According to GGA-PBEsol, trigonal AlAs<sub>3</sub>GaIn (space group No. 156) has a ΔE<sub>f</sub> of -0.29 eV atom⁻¹.